Relaxed structures from a DFT study of N on Si's site at the Si core of the basal 90° Shockley partial in SiC (P63mc)

They can include metastable forms and reference structures, such as a clean host or a free molecule. Learned potentials proposed many of the starting structures, and made any amorphous part.

The defect in the dipole's cell (C448NSi447, charge +1), relaxed in r2SCAN:
896
Lattice="19.5304 -20.1947 -1.4829 17.7455 20.1947 1.5496 0 0 12.3107" pbc="T T T"
C 7.001 -2.982 -0.081
Si 5.322 -2.256 -0.096
C 19.121 -17.96 0
Si 20.917 -17.341 -0.012
C 15.712 -15.396 0.025
C 20.994 -15.447 0.006
Si 17.484 -14.781 0.019
Si 22.786 -14.827 0.007
C 17.509 -12.893 0.031
C 22.819 -12.924 0.028
Si 15.748 -12.257 0.036
Si 21.048 -12.284 0.03
Si 26.391 -12.321 0.046
C 10.427 -10.415 0.032
C 15.738 -10.383 0.045
C 21.051 -10.391 0.043
C 26.396 -10.404 0.049
Si 13.963 -9.769 0.045
Si 19.272 -9.756 0.046
Si 24.615 -9.758 0.046
C 8.642 -7.956 0.008
C 29.963 -7.825 0.048
Si 10.414 -7.357 0.042
C 31.779 -5.277 0.016
Si 6.926 -4.856 -0.029
C 33.674 -2.745 0.002
Si 31.904 -2.031 -0.047
C 13.936 -7.894 0.057
C 19.243 -7.861 0.059
C 24.603 -7.843 0.055
Si 15.691 -7.252 0.063
Si 21.014 -7.234 0.06
Si 26.385 -7.197 0.055
C 10.405 -5.509 0.064
C 15.637 -5.37 0.082
C 20.958 -5.343 0.072
C 26.362 -5.281 0.063
Si 12.131 -4.817 0.085
Si 17.385 -4.724 0.081
Si 22.725 -4.703 0.071
Si 28.153 -4.616 0.051
C 12.078 -2.932 0.129
C 17.273 -2.833 0.097
C 22.617 -2.808 0.084
C 28.124 -2.677 0.051
Si 15.478 -2.216 0.114
Si 20.794 -2.194 0.087
Si 26.243 -2.117 0.099
C 15.261 -0.331 0.139
C 20.609 -0.309 0.092
Si 18.79 0.323 0.1
Si 24.156 0.363 0.107
Si 10.313 -2.408 0.158
C 26.053 -0.227 0.155
Si 13.432 0.281 0.191
C 9.894 -0.574 0.455
C 8.304 -0.561 1.106
Si 7.882 -2.394 1.445
C 2.92 -0.317 1.431
C 29.752 -0.196 1.373
Si 4.754 0.291 1.377
C 4.942 2.182 1.441
Si 6.783 2.765 1.444
Si 18.269 -17.319 1.541
C 23.664 -15.473 1.541
Si 20.125 -14.805 1.549
Si 7.761 -7.354 1.541
C 7.771 -5.498 1.525
C 4.421 -2.876 1.455
C 30.996 -2.732 1.533
Si 2.697 -2.213 1.462
Si 34.638 -2.163 1.543
Si 29.216 -2.054 1.509
C 34.859 -0.271 1.528
Si 36.677 0.345 1.528
Si 28.203 3.015 1.547
C 6.826 4.673 1.498
C 12.206 9.787 1.548
Si 10.427 10.438 1.541
Si 15.773 10.42 1.549
C 15.787 12.327 1.531
C 21.093 12.282 1.537
Si 17.573 12.942 1.53
Si 22.866 12.883 1.538
Si 12.223 12.998 1.521
C 17.623 14.837 1.511
C 22.898 14.761 1.516
Si 14.059 15.53 1.507
Si 19.419 15.456 1.506
C 19.533 17.355 1.479
Si 17.788 18.006 1.484
C 18.343 -15.43 1.553
Si 14.849 -14.752 1.562
C 25.491 -12.95 1.578
C 14.865 -12.876 1.571
C 20.157 -12.909 1.565
Si 13.099 -12.255 1.576
Si 18.392 -12.272 1.571
Si 23.716 -12.299 1.571
C 13.089 -10.395 1.582
C 18.389 -10.387 1.583
C 23.722 -10.395 1.583
Si 11.311 -9.804 1.575
Si 16.614 -9.754 1.587
Si 21.94 -9.757 1.584
Si 27.289 -9.756 1.59
C 11.297 -7.945 1.582
C 16.583 -7.868 1.6
C 21.92 -7.854 1.596
C 27.289 -7.828 1.591
Si 13.048 -7.294 1.598
Si 18.346 -7.239 1.601
Si 23.697 -7.219 1.595
Si 29.073 -7.18 1.588
C 13.012 -5.421 1.62
C 18.287 -5.352 1.615
C 23.652 -5.32 1.605
C 29.085 -5.247 1.578
Si 9.534 -4.919 1.605
Si 14.745 -4.748 1.625
Si 20.044 -4.715 1.613
Si 25.429 -4.662 1.604
Si 30.912 -4.641 1.563
C 19.929 -2.822 1.623
C 25.341 -2.758 1.62
Si 18.123 -2.2 1.634
Si 23.488 -2.171 1.621
C 17.934 -0.315 1.642
C 23.285 -0.287 1.629
Si 21.458 0.334 1.625
Si 31.514 0.437 1.577
C 10.517 2.086 1.648
C 15.953 2.205 1.637
C 21.281 2.223 1.611
C 31.633 2.327 1.597
C 26.474 2.37 1.613
Si 12.312 2.771 1.643
Si 17.718 2.838 1.621
Si 23.021 2.864 1.604
Si 33.401 2.919 1.574
C 12.245 4.675 1.6
C 17.629 4.728 1.598
C 22.946 4.747 1.587
C 28.202 4.865 1.562
Si 8.633 5.285 1.561
Si 14.029 5.336 1.596
Si 19.394 5.363 1.591
Si 24.688 5.411 1.574
Si 29.958 5.485 1.587
C 8.64 7.217 1.554
C 13.997 7.246 1.574
C 19.348 7.257 1.574
C 24.658 7.283 1.57
C 29.96 7.343 1.587
Si 12.208 7.869 1.566
Si 17.564 7.884 1.572
Si 22.88 7.884 1.571
Si 28.184 7.926 1.577
C 17.549 9.778 1.555
C 22.859 9.757 1.561
Si 21.089 10.394 1.555
Si 26.395 10.376 1.568
C 9.55 -3.089 1.668
C 14.647 -2.856 1.652
Si 12.863 -2.258 1.677
Si 16.116 0.312 1.666
C 12.58 -0.375 1.758
Si 26.706 0.528 1.806
Si 10.707 0.186 1.892
Si 7.489 0.205 2.753
Si 28.864 0.55 2.817
C 5.612 -0.362 2.887
Si 6.925 -4.856 3.049
C 7 -2.982 2.998
Si 5.321 -2.256 2.982
Si 2.065 0.324 2.98
C 7.689 2.103 2.973
C 2.248 2.214 3.003
Si 4.063 2.825 2.99
Si 5.937 5.329 3.039
C 14.948 14.868 3.045
Si 22.058 15.42 3.046
Si 16.756 15.479 3.047
C 16.865 17.378 3.026
C 19.115 -17.962 3.076
Si 20.914 -17.341 3.065
C 15.703 -15.409 3.095
C 20.993 -15.449 3.084
Si 17.478 -14.787 3.093
Si 22.786 -14.828 3.084
C 17.506 -12.897 3.106
C 22.818 -12.924 3.105
Si 15.745 -12.261 3.111
Si 21.048 -12.284 3.106
Si 26.391 -12.321 3.123
C 10.428 -10.42 3.111
C 15.737 -10.386 3.123
C 21.05 -10.391 3.12
C 26.396 -10.404 3.126
Si 13.963 -9.771 3.124
Si 19.272 -9.755 3.123
Si 24.616 -9.756 3.123
C 8.643 -7.958 3.086
C 13.937 -7.895 3.136
C 19.243 -7.861 3.136
C 24.607 -7.839 3.132
C 29.966 -7.831 3.126
Si 10.414 -7.358 3.12
Si 15.691 -7.252 3.141
Si 21.014 -7.233 3.136
Si 26.39 -7.191 3.13
C 10.405 -5.509 3.142
C 20.956 -5.342 3.148
C 26.371 -5.268 3.133
C 31.794 -5.303 3.108
Si 22.723 -4.702 3.145
Si 28.165 -4.589 3.103
C 33.715 -2.797 3.092
C 28.159 -2.601 3.069
Si 31.952 -2.143 3.081
C 32.271 -0.258 3.088
Si 34.053 0.368 3.083
C 34.233 2.255 3.1
C 29.044 2.395 3.068
Si 9.551 2.692 3.14
Si 25.589 2.965 3.137
Si 30.791 2.982 3.106
C 9.535 4.626 3.118
C 14.946 4.714 3.14
C 20.295 4.733 3.132
C 25.565 4.822 3.121
C 30.827 4.844 3.116
Si 11.328 5.298 3.13
Si 16.721 5.357 3.133
Si 22.051 5.372 3.127
Si 27.316 5.463 3.104
C 11.315 7.224 3.108
C 16.677 7.257 3.114
C 22.008 7.259 3.114
C 27.305 7.321 3.114
Si 9.534 7.863 3.093
Si 14.889 7.881 3.11
Si 20.228 7.881 3.111
Si 25.527 7.901 3.113
C 9.536 9.786 3.08
C 14.88 9.784 3.091
C 20.208 9.766 3.096
C 25.511 9.763 3.108
Si 13.101 10.429 3.083
Si 18.436 10.408 3.091
Si 23.737 10.379 3.099
C 13.113 12.349 3.065
C 18.447 12.307 3.073
C 23.734 12.253 3.082
Si 20.226 12.92 3.072
Si 14.905 12.965 3.065
C 20.274 14.81 3.051
C 15.637 -5.37 3.159
Si 12.131 -4.817 3.163
Si 17.385 -4.724 3.158
C 12.078 -2.932 3.207
C 17.274 -2.831 3.174
C 22.609 -2.806 3.152
Si 10.314 -2.408 3.235
Si 15.479 -2.215 3.191
Si 20.788 -2.191 3.16
Si 26.214 -2.094 3.158
C 15.263 -0.33 3.216
C 20.599 -0.305 3.163
Si 18.786 0.324 3.174
Si 24.062 0.359 3.2
C 13.255 2.174 3.193
C 18.626 2.216 3.161
C 23.89 2.249 3.152
Si 15.031 2.821 3.173
Si 20.38 2.847 3.151
C 25.85 -0.236 3.266
Si 13.433 0.281 3.268
C 9.894 -0.574 3.533
C 8.305 -0.561 4.183
C 29.607 -0.214 4.431
C 4.421 -2.876 4.533
Si 7.882 -2.394 4.522
Si 2.695 -2.213 4.542
C 2.917 -0.317 4.51
Si 4.753 0.291 4.456
Si 31.381 0.412 4.548
C 4.941 2.181 4.52
Si 6.783 2.765 4.522
Si 18.264 -17.317 4.614
C 23.663 -15.474 4.619
C 18.34 -15.43 4.629
Si 14.85 -14.758 4.634
Si 20.123 -14.806 4.625
C 14.866 -12.882 4.647
C 20.157 -12.909 4.642
Si 18.392 -12.272 4.646
Si 23.715 -12.3 4.648
Si 7.762 -7.356 4.619
C 7.772 -5.499 4.603
C 29.074 -5.251 4.643
Si 30.9 -4.658 4.643
C 30.966 -2.755 4.619
Si 34.635 -2.176 4.637
Si 29.176 -2.076 4.585
C 34.863 -0.279 4.63
Si 36.68 0.344 4.62
C 31.606 2.291 4.623
Si 33.38 2.903 4.628
Si 28.184 3.018 4.609
C 6.826 4.673 4.576
C 28.199 4.862 4.637
Si 8.633 5.285 4.639
C 8.64 7.217 4.632
Si 12.209 7.869 4.644
Si 17.564 7.884 4.65
C 12.207 9.786 4.627
C 17.548 9.778 4.633
C 22.858 9.758 4.64
Si 10.428 10.435 4.619
Si 15.772 10.42 4.628
Si 21.089 10.394 4.633
Si 26.396 10.373 4.647
C 15.785 12.327 4.61
C 21.093 12.282 4.615
Si 17.572 12.941 4.609
Si 22.865 12.883 4.616
Si 12.229 12.984 4.606
C 17.622 14.836 4.592
C 22.898 14.761 4.594
Si 14.08 15.499 4.591
Si 19.418 15.455 4.586
C 19.531 17.354 4.559
Si 17.785 18.002 4.566
C 17.986 19.898 4.553
C 25.491 -12.95 4.655
Si 13.099 -12.268 4.654
C 13.089 -10.404 4.661
C 18.389 -10.387 4.659
C 23.722 -10.396 4.658
Si 11.313 -9.808 4.653
Si 16.614 -9.756 4.663
Si 21.939 -9.758 4.661
Si 27.287 -9.757 4.667
C 11.298 -7.947 4.66
C 16.583 -7.869 4.677
C 21.917 -7.856 4.672
C 27.285 -7.83 4.667
Si 13.048 -7.294 4.675
Si 18.346 -7.239 4.678
Si 23.694 -7.223 4.672
Si 29.068 -7.183 4.658
C 13.012 -5.421 4.698
C 18.287 -5.352 4.693
C 23.645 -5.325 4.679
Si 9.534 -4.919 4.682
Si 14.745 -4.747 4.703
Si 20.044 -4.715 4.69
Si 25.42 -4.672 4.671
C 9.55 -3.089 4.746
C 14.648 -2.855 4.729
C 19.93 -2.821 4.701
C 25.316 -2.776 4.674
Si 18.123 -2.199 4.712
Si 23.466 -2.172 4.692
C 17.934 -0.313 4.721
C 23.214 -0.29 4.721
Si 16.116 0.312 4.744
Si 21.423 0.333 4.712
C 10.517 2.086 4.726
C 15.952 2.205 4.715
C 21.27 2.224 4.696
C 26.443 2.391 4.672
Si 12.312 2.771 4.721
Si 17.717 2.838 4.7
Si 23.01 2.867 4.691
C 12.245 4.675 4.678
C 17.628 4.728 4.676
C 22.942 4.749 4.672
Si 14.03 5.336 4.674
Si 19.394 5.363 4.67
Si 24.685 5.413 4.668
Si 29.96 5.467 4.652
C 13.998 7.246 4.652
C 19.348 7.257 4.653
C 24.657 7.284 4.658
C 29.962 7.329 4.662
Si 22.879 7.884 4.653
Si 28.186 7.919 4.657
Si 12.864 -2.258 4.755
C 12.581 -0.375 4.836
Si 26.587 0.539 4.833
Si 10.707 0.186 4.969
Si 7.49 0.204 5.83
Si 28.717 0.561 5.849
C 5.614 -0.363 5.964
Si 20.908 -17.341 6.143
Si 6.926 -4.856 6.126
C 7.001 -2.982 6.075
C 28.084 -2.674 6.111
Si 5.322 -2.256 6.059
C 32.131 -0.235 6.105
Si 2.065 0.324 6.062
C 7.69 2.102 6.05
C 2.243 2.214 6.082
C 29.047 2.371 6.129
Si 4.062 2.825 6.068
Si 30.791 2.965 6.147
Si 5.937 5.328 6.116
C 20.274 14.81 6.13
C 14.949 14.861 6.139
Si 22.058 15.42 6.125
Si 16.757 15.476 6.131
C 16.863 17.376 6.115
C 19.102 -17.959 6.154
C 15.714 -15.388 6.174
C 20.99 -15.448 6.161
Si 17.486 -14.777 6.171
Si 22.784 -14.828 6.161
C 17.51 -12.892 6.184
C 22.817 -12.925 6.182
Si 15.746 -12.265 6.189
Si 21.047 -12.285 6.184
Si 26.391 -12.321 6.201
C 10.433 -10.427 6.189
C 15.738 -10.389 6.2
C 21.05 -10.392 6.197
C 26.395 -10.405 6.203
Si 13.964 -9.773 6.2
Si 19.271 -9.756 6.201
Si 24.613 -9.76 6.201
C 8.645 -7.96 6.164
C 13.937 -7.896 6.212
C 19.242 -7.862 6.214
C 24.6 -7.846 6.209
C 29.96 -7.827 6.202
Si 10.415 -7.358 6.197
Si 15.691 -7.252 6.218
Si 21.012 -7.235 6.214
Si 26.38 -7.202 6.207
C 10.406 -5.51 6.22
C 15.638 -5.37 6.237
C 20.955 -5.344 6.225
C 26.35 -5.288 6.206
C 31.774 -5.285 6.2
Si 12.132 -4.816 6.24
Si 17.386 -4.724 6.236
Si 22.721 -4.706 6.223
Si 28.136 -4.619 6.167
C 22.606 -2.81 6.234
C 33.669 -2.776 6.182
Si 20.785 -2.191 6.242
Si 26.169 -2.131 6.203
Si 31.881 -2.131 6.17
Si 34.028 0.38 6.156
C 18.622 2.215 6.243
C 23.897 2.244 6.236
C 34.217 2.262 6.169
Si 9.551 2.692 6.218
Si 20.376 2.847 6.234
Si 25.61 2.937 6.227
C 9.535 4.626 6.196
C 14.946 4.714 6.218
C 20.293 4.733 6.213
C 25.575 4.8 6.215
C 30.829 4.825 6.184
Si 11.328 5.298 6.208
Si 16.72 5.356 6.212
Si 22.048 5.373 6.209
Si 27.326 5.444 6.191
C 11.316 7.224 6.186
C 16.677 7.257 6.192
C 22.006 7.259 6.194
C 27.31 7.306 6.197
Si 9.534 7.863 6.171
Si 14.889 7.881 6.188
Si 20.227 7.881 6.19
Si 25.531 7.897 6.196
C 9.535 9.785 6.158
C 14.88 9.784 6.171
C 20.207 9.766 6.174
C 25.514 9.759 6.187
Si 13.1 10.428 6.166
Si 18.436 10.408 6.17
Si 23.739 10.377 6.177
C 13.112 12.347 6.153
C 18.447 12.307 6.152
C 23.735 12.252 6.16
Si 20.226 12.919 6.15
Si 14.905 12.96 6.151
C 12.078 -2.932 6.284
C 17.276 -2.831 6.252
Si 10.314 -2.408 6.313
Si 15.48 -2.215 6.269
C 15.264 -0.33 6.295
C 20.585 -0.306 6.255
C 25.792 -0.27 6.298
Si 13.434 0.282 6.346
Si 18.779 0.323 6.26
Si 24.027 0.35 6.27
C 13.255 2.174 6.271
Si 15.031 2.821 6.251
C 9.895 -0.574 6.61
C 8.305 -0.561 7.26
Si 4.756 0.291 7.532
C 4.423 -2.877 7.611
Si 7.882 -2.394 7.6
Si 2.699 -2.212 7.619
C 2.924 -0.317 7.586
C 28.593 -0.213 7.595
C 4.942 2.181 7.596
Si 6.784 2.765 7.599
C 19.53 17.355 7.64
Si 17.784 18.003 7.65
C 17.986 19.9 7.639
Si 18.259 -17.315 7.7
C 23.663 -15.473 7.695
C 18.338 -15.428 7.709
Si 14.86 -14.761 7.725
Si 20.123 -14.805 7.706
C 25.491 -12.951 7.733
C 14.868 -12.884 7.728
C 20.157 -12.909 7.721
Si 13.102 -12.266 7.729
Si 18.391 -12.273 7.726
Si 23.715 -12.301 7.725
C 13.091 -10.403 7.735
C 18.389 -10.388 7.738
C 23.72 -10.399 7.737
Si 11.314 -9.808 7.729
Si 16.614 -9.755 7.74
Si 21.938 -9.76 7.739
Si 27.285 -9.759 7.745
C 11.298 -7.947 7.737
C 21.915 -7.858 7.75
C 27.279 -7.835 7.745
Si 7.762 -7.356 7.696
Si 29.06 -7.184 7.736
C 7.772 -5.499 7.679
C 29.047 -5.255 7.721
Si 30.847 -4.614 7.72
C 30.834 -2.658 7.694
Si 34.612 -2.16 7.719
Si 28.933 -2.099 7.68
C 34.822 -0.262 7.716
Si 36.663 0.348 7.698
Si 31.639 0.541 7.662
C 26.527 2.277 7.744
C 31.639 2.358 7.698
Si 33.416 2.942 7.71
Si 28.234 2.968 7.695
C 6.826 4.673 7.653
C 28.215 4.821 7.726
Si 8.633 5.285 7.717
Si 19.392 5.363 7.749
Si 24.689 5.403 7.749
Si 29.977 5.43 7.741
C 8.639 7.217 7.709
C 13.997 7.246 7.73
C 19.346 7.257 7.731
C 24.657 7.277 7.736
C 29.969 7.303 7.744
Si 12.208 7.869 7.723
Si 17.563 7.884 7.728
Si 22.88 7.882 7.731
Si 28.192 7.909 7.735
C 12.205 9.786 7.706
C 17.548 9.778 7.712
C 22.86 9.756 7.717
Si 10.426 10.436 7.696
Si 15.772 10.419 7.708
Si 21.09 10.393 7.711
Si 26.399 10.371 7.725
C 15.786 12.326 7.693
C 21.094 12.281 7.692
Si 17.573 12.941 7.69
Si 22.866 12.882 7.693
Si 12.221 12.992 7.691
C 17.623 14.837 7.674
C 22.898 14.76 7.671
Si 14.062 15.51 7.675
Si 19.418 15.456 7.666
C 16.583 -7.869 7.754
Si 13.049 -7.294 7.752
Si 18.346 -7.239 7.756
Si 23.691 -7.227 7.75
C 13.013 -5.421 7.775
C 18.287 -5.353 7.771
C 23.641 -5.33 7.759
Si 9.535 -4.919 7.76
Si 14.746 -4.748 7.78
Si 20.045 -4.716 7.769
Si 25.416 -4.683 7.753
C 9.55 -3.089 7.823
C 14.648 -2.855 7.807
C 19.932 -2.822 7.783
C 25.314 -2.784 7.759
Si 12.864 -2.258 7.832
Si 18.124 -2.2 7.792
Si 23.467 -2.179 7.775
C 17.932 -0.314 7.805
C 23.227 -0.297 7.811
Si 16.115 0.312 7.825
Si 21.43 0.33 7.798
Si 26.68 0.395 7.779
C 10.517 2.086 7.804
C 15.951 2.205 7.795
C 21.276 2.222 7.776
Si 12.312 2.771 7.798
Si 17.716 2.838 7.78
Si 23.017 2.864 7.771
C 12.245 4.675 7.755
C 17.627 4.728 7.755
C 22.944 4.746 7.751
Si 14.029 5.336 7.752
C 12.581 -0.375 7.913
Si 10.707 0.186 8.047
Si 7.491 0.205 8.908
C 5.614 -0.362 9.042
Si 5.323 -2.256 9.137
C 32.185 -0.273 9.102
Si 2.068 0.324 9.132
Si 29.266 0.538 9.145
C 7.69 2.103 9.128
Si 4.062 2.825 9.143
C 19.115 -17.956 9.229
Si 20.914 -17.339 9.218
C 20.994 -15.447 9.239
Si 22.786 -14.827 9.239
C 8.644 -7.958 9.241
Si 6.926 -4.856 9.204
C 7.002 -2.982 9.152
C 28.05 -2.73 9.245
Si 31.849 -2.079 9.223
C 2.245 2.215 9.156
C 29.105 2.355 9.239
Si 5.937 5.328 9.194
Si 9.533 7.863 9.249
C 9.534 9.787 9.236
C 14.878 9.786 9.249
Si 13.098 10.431 9.244
Si 18.437 10.408 9.247
C 18.449 12.306 9.23
C 23.736 12.251 9.237
C 13.109 12.354 9.232
Si 20.227 12.919 9.228
Si 14.903 12.966 9.229
C 20.275 14.809 9.207
C 14.942 14.87 9.216
Si 22.059 15.42 9.202
Si 16.75 15.482 9.209
C 16.848 17.385 9.191
C 15.697 -15.414 9.264
Si 17.479 -14.79 9.254
C 17.506 -12.899 9.263
C 22.819 -12.924 9.261
Si 15.747 -12.259 9.267
Si 21.048 -12.284 9.262
Si 26.391 -12.321 9.279
C 10.43 -10.421 9.264
C 15.738 -10.385 9.276
C 21.05 -10.392 9.276
C 26.394 -10.405 9.282
Si 13.964 -9.771 9.277
Si 19.272 -9.756 9.279
Si 24.612 -9.762 9.279
C 13.937 -7.895 9.289
C 19.243 -7.862 9.292
C 24.596 -7.851 9.287
C 29.958 -7.821 9.28
Si 10.415 -7.358 9.274
Si 15.691 -7.252 9.296
Si 21.013 -7.235 9.292
Si 26.375 -7.208 9.287
C 10.405 -5.509 9.297
C 15.638 -5.37 9.315
C 20.957 -5.344 9.305
C 26.341 -5.3 9.291
C 31.759 -5.254 9.265
Si 12.132 -4.816 9.317
Si 17.385 -4.724 9.314
Si 22.724 -4.707 9.305
Si 28.124 -4.643 9.267
C 17.275 -2.832 9.331
C 22.616 -2.811 9.321
C 33.651 -2.763 9.254
Si 15.479 -2.216 9.347
Si 20.792 -2.194 9.324
Si 26.185 -2.151 9.3
C 20.599 -0.309 9.34
C 25.938 -0.264 9.342
Si 18.786 0.322 9.341
Si 24.105 0.349 9.327
Si 33.982 0.402 9.278
C 13.255 2.174 9.349
C 18.626 2.215 9.321
C 23.925 2.237 9.303
C 34.206 2.275 9.261
Si 9.551 2.691 9.295
Si 15.03 2.821 9.33
Si 20.38 2.846 9.311
Si 25.653 2.894 9.291
Si 30.856 2.918 9.306
C 9.534 4.626 9.273
C 14.945 4.714 9.296
C 20.293 4.732 9.291
C 25.59 4.771 9.277
C 30.855 4.794 9.295
Si 11.327 5.298 9.285
Si 16.719 5.357 9.29
Si 22.049 5.371 9.285
Si 27.33 5.439 9.263
C 11.315 7.223 9.263
C 16.676 7.257 9.27
C 22.006 7.257 9.27
C 27.309 7.302 9.268
Si 14.887 7.881 9.266
Si 20.227 7.881 9.267
Si 25.532 7.896 9.269
C 20.208 9.766 9.252
C 25.515 9.759 9.263
Si 23.74 10.377 9.254
C 12.078 -2.932 9.362
Si 10.314 -2.408 9.39
C 15.262 -0.33 9.374
Si 13.432 0.281 9.425
C 9.895 -0.574 9.688
C 8.305 -0.561 10.338
Si 4.755 0.291 10.609
C 4.423 -2.876 10.687
Si 7.882 -2.394 10.678
Si 2.698 -2.212 10.694
C 2.922 -0.317 10.662
C 28.646 -0.202 10.713
C 4.942 2.182 10.673
Si 6.784 2.765 10.677
C 6.826 4.673 10.731
C 17.623 14.839 10.747
C 22.899 14.76 10.749
Si 14.053 15.526 10.748
Si 19.418 15.456 10.741
C 19.531 17.355 10.713
Si 17.785 18.006 10.721
C 17.994 19.901 10.704
Si 18.28 -17.31 10.778
C 23.664 -15.473 10.774
C 18.347 -15.424 10.788
Si 20.127 -14.802 10.783
Si 14.858 -14.741 10.804
C 25.491 -12.95 10.812
C 14.871 -12.869 10.806
C 20.158 -12.907 10.799
Si 13.1 -12.259 10.807
Si 18.392 -12.273 10.803
Si 23.716 -12.301 10.804
C 13.089 -10.398 10.813
C 18.389 -10.387 10.815
C 23.721 -10.398 10.816
Si 11.312 -9.805 10.807
Si 16.614 -9.755 10.819
Si 21.939 -9.759 10.817
Si 27.287 -9.758 10.823
C 11.297 -7.945 10.814
C 16.583 -7.868 10.832
C 21.917 -7.856 10.829
C 27.283 -7.832 10.825
Si 7.761 -7.354 10.774
Si 13.048 -7.293 10.829
Si 18.346 -7.239 10.834
Si 23.694 -7.224 10.829
Si 29.065 -7.181 10.821
C 7.772 -5.498 10.757
C 18.287 -5.353 10.849
C 23.648 -5.325 10.84
C 29.057 -5.25 10.811
Si 9.535 -4.919 10.837
Si 20.045 -4.717 10.847
Si 25.425 -4.674 10.841
Si 30.858 -4.598 10.802
C 30.853 -2.625 10.773
Si 28.958 -2.082 10.773
Si 34.626 -2.148 10.777
C 34.872 -0.258 10.766
Si 36.682 0.35 10.76
C 21.288 2.22 10.848
C 26.546 2.284 10.826
Si 23.031 2.859 10.839
Si 33.396 2.893 10.832
Si 28.24 2.995 10.795
C 12.245 4.675 10.833
C 17.627 4.728 10.832
C 22.949 4.742 10.822
C 28.215 4.843 10.793
Si 8.633 5.285 10.794
Si 14.028 5.336 10.83
Si 19.392 5.363 10.825
Si 24.695 5.397 10.811
Si 29.973 5.46 10.815
C 8.639 7.217 10.787
C 13.996 7.246 10.807
C 19.346 7.257 10.808
C 24.66 7.273 10.805
C 29.966 7.324 10.813
Si 12.207 7.869 10.8
Si 17.563 7.885 10.806
Si 22.882 7.881 10.805
Si 28.189 7.917 10.808
C 12.204 9.787 10.783
C 17.548 9.778 10.789
C 22.861 9.755 10.794
Si 10.425 10.439 10.774
Si 15.772 10.421 10.784
Si 21.091 10.393 10.788
Si 26.398 10.374 10.801
C 15.786 12.329 10.768
C 21.095 12.281 10.77
Si 17.573 12.943 10.765
Si 22.867 12.883 10.771
Si 12.215 13.008 10.763
C 13.012 -5.421 10.852
Si 14.745 -4.748 10.858
C 9.55 -3.089 10.901
C 14.647 -2.856 10.885
C 19.931 -2.824 10.861
C 25.34 -2.767 10.864
Si 12.863 -2.258 10.91
Si 18.124 -2.201 10.869
Si 23.491 -2.178 10.861
C 17.932 -0.316 10.881
C 23.301 -0.293 10.88
Si 16.115 0.312 10.902
Si 21.465 0.331 10.87
Si 26.792 0.409 10.861
C 10.517 2.086 10.881
C 15.952 2.205 10.872
C 31.629 2.236 10.933
Si 12.312 2.771 10.876
Si 17.716 2.838 10.856
C 12.58 -0.375 10.991
Si 10.707 0.186 11.125
N 31.257 0.825 11.461
Si 7.49 0.205 11.986
C 5.613 -0.362 12.12
Si 29.576 0.659 12.061
C 32.222 -0.075 12.244
Si 2.068 0.325 12.211
C 7.689 2.103 12.205
C 2.247 2.215 12.234
Si 4.063 2.825 12.221
Si 34.044 0.407 12.291
C 34.253 2.275 12.347
C 29.079 2.416 12.321
C 25.585 4.79 12.345
Si 5.937 5.329 12.272
Si 27.327 5.453 12.336
C 11.315 7.223 12.341
C 16.676 7.258 12.347
C 22.007 7.257 12.345
C 27.309 7.314 12.344
Si 9.533 7.864 12.326
Si 14.888 7.881 12.343
Si 20.228 7.881 12.344
Si 25.531 7.9 12.342
C 9.535 9.787 12.314
C 14.878 9.786 12.325
C 20.208 9.766 12.329
C 25.513 9.761 12.339
Si 13.099 10.432 12.317
Si 18.437 10.408 12.324
Si 23.739 10.378 12.331
C 18.449 12.307 12.306
C 23.735 12.252 12.315
C 13.11 12.355 12.299
Si 20.227 12.919 12.304
Si 14.903 12.97 12.302
C 20.275 14.81 12.283
C 14.942 14.876 12.286
Si 22.059 15.42 12.279
Si 16.752 15.484 12.281
C 16.856 17.384 12.261
C 13.255 2.174 12.427
C 18.628 2.215 12.395
C 23.925 2.243 12.377
Si 9.551 2.691 12.373
Si 15.03 2.821 12.407
Si 20.383 2.846 12.383
Si 25.64 2.918 12.361
Si 30.822 3.044 12.398
C 9.534 4.626 12.351
C 14.945 4.714 12.374
C 20.295 4.732 12.365
C 30.836 4.882 12.367
Si 11.327 5.298 12.363
Si 16.719 5.357 12.367
Si 22.051 5.371 12.358
C 17.995 19.901 13.781
